Computed values

formula; symmetry; functional; BSE-calculated cross-section σ at the first peak of the boron K-edge NEXAFS spectrum [Mb]
NaBH4; P42/nmc; the Bethe-Salpeter equation for an X-ray absorption spectrum (on r2SCAN's bands); 6.998